DFT results

With B3LYP-D4/C-PCM with 12 explicit outer waters, we obtain for [CoF(OH)(H2O)4](aq) (oct., spin mult. 4) an average Co–F bond length of 2.096 Å, a mean Co–O(hydroxido) bond length of 2.050 Å, an average Co–O distance to the coordinated water molecules of 2.166 Å, a number of H-bonds donated to outer-shell waters of 8 and a total number of HBs accepted from the outer solvating waters of 6.